First-principles data

Task: estimate the r2SCAN meta-GGA result for the L12 FePd3 (311) surface (film 3.5 angstroms in thickness).
Answer: vacuum work function 4.50 eV

Task: estimate the r²SCAN+D3(BJ)-ATM result for Zr6MoRh intermetallic (space group I4/mmm).
Answer: V/N 20.3 Å³/atom

Q: What does r2SCAN meta-GGA give for a (110) slab of MgNi2Ga intermetallic (space group P4/mmm) (film 6.2 angstroms in thickness)?
A: The mean nearest-neighbour (NN) spacing is 2.454 Å, the film thickness t from the outermost nuclear positions is 4.546 Å and the minimum interatomic distance is 2.319 Å.

Task: estimate the HISS result for the point defect N_O in molybdenum oxytrichloride (MoOCl3) (space group C2) (site fraction 1/6) (remark: doubtful).
Answer: calculated maximum bandgap in the neighbourhood of the Fermi energy 2.276 eV

Q: What does r2SCAN meta-GGA give for the point defect Fe_Co in lead cobalt tungstate (Pb2CoWO6) (space group C2/m) (site fraction 1/4) (remark: not the ground state)?
A: The total spin moment per cell is 13 μ_B and the largest on-site spin moment is 3.707 μ_B.

Q: What does GGA-PBEsol give for stannite Ag2CdGeSe4 (space group I-42m)?
A: The formation enthalpy is -0.26 eV atom⁻¹.

Task: estimate the r2SCAN meta-GGA result for the strontium antimonide Sr2Sb (space group I4/mmm).
Answer: calculated bandgap 0.00 eV

Task: estimate the r2SCAN meta-GGA result for the point defect Pb_As (site 2 of 2) in cesium arsenide Cs2As3 (space group Fmmm) (site fraction 1/18).
Answer: total spin moment per cell 1 μ_B and largest on-site spin moment 0.135 μ_B

Task: estimate the SG4 result for the NaPSe3 (100) surface (space group P-1) (film 11.8 angstroms in thickness).
Answer: ionization energy 5.41 eV

Q: What does PET-MAD-S 1.6 (machine-learned potential) give for BaSr3Ca4Sn4 (space group Pm)?
A: The transverse elastic wave velocity in the polycrystal is 2.144 km s⁻¹ and the Debye temperature derived from elastic moduli is 214.9 K.

Q: What does r²SCAN+rVV10 give for the (11-20) surface of Co3Pd2Ni3 (space group R3m) (3.8 Å film) (remark: doubtful: it includes the strain energy of another functional's geometry)?
A: The surface energy γ is 2.37 J/m².

Task: estimate the AM05+U result for the neutral point defect Va_Fr in francium copper chloride FrCuCl3 (space group C2/c) (cell size N_atoms = 30) (remark: doubtful: the moment doesn't fit the electron count, so bands are partly filled on this k-mesh).
Answer: total spin moment per cell 6.738 μ_B and largest on-site spin moment 0.591 μ_B

Q: What does MVS give for a (101) slab of Ag2In2Sn intermetallic (space group P4/mbm) (film 9.1 angstroms in thickness)?
A: The vacuum work function is 4.11 eV.

Q: What does DFT-LDA give for the neutral point defect Tl_i in CsNaTlBi intermetallic (space group R3m) (cell size N_atoms = 32)?
A: The calculated maximum bandgap in the neighbourhood of the Fermi energy is 0.420 eV and the calculated gap between the highest occupied and lowest unoccupied levels is 0.000 eV.

Q: What does BEEF-vdW give for Bi12O6GeS11 (space group Cmm2)?
A: The largest on-site spin moment is 0.516 μ_B.

Q: What does r2SCAN meta-GGA give for the neutral point defect Va_Pt in scandium rhodium platinum boride Sc2Rh4Pt2B (space group I4/mmm) (cell size N_atoms = 36)?
A: The average DOS within approximately ±0.4 eV of the Fermi level is 0.651 states/eV per atom.

Task: estimate the TPSSh result for Cd8SeSTe6 (space group Pm).
Answer: calculated bandgap 1.11 eV

Task: estimate the r²SCAN+rVV10 result for a neutral Cr vacancy (site 3 of 3) in KCr5Se8 (space group C2/m) (28-atom cell).
Answer: total spin moment per cell 24 μ_B and largest on-site spin moment 3.034 μ_B

Task: estimate the r²SCAN+rVV10 result for LaRuCo2 intermetallic (space group R3m).
Answer: total magnetic moment per atom 0.84 Bohr magnetons per atom

Task: estimate the HSE06 hybrid DFT result for AlGaSb2O8 (space group Cm).
Answer: V/N 12.1 Å³/atom

Task: estimate the PBEsol+DMFT result for Rb3NiO2 (space group P41212).
Answer: largest long-lived d-shell local moment in the paramagnetic state 1.038 μ_B and maximum equal-time d-shell moment 1.194 μ_B

Q: What does r²SCAN+rVV10 give for the neutral point defect Va_Pt (next to 7 Mg, 1 Mn and 4 Pt) in Mg5MnPt6 intermetallic (space group Immm) (24-site supercell, all Δμ = 0 relative to the elemental phases) (remark: doubtful: it includes the strain energy of another functional's geometry)?
A: The formation energy is 2.15 eV.

Task: estimate the BEEF-vdW result for the point defect Sn_Al in titanium aluminum carbide Ti3AlC (space group R-3m) (site fraction 1/7) (remark: doubtful: it includes the strain energy of another functional's geometry).
Answer: substitution energy 0.04 eV

Q: What does GGA-PBEsol give for a (100)-oriented film of scandium gallium oxide Sc4Ga2O (about 8 Å thick, orientation given in the ordered crystal's axes, with yttrium in place of the outermost scandium)?
A: The average DOS within approximately ±0.2 eV of the Fermi level is 0.691 states/eV per atom.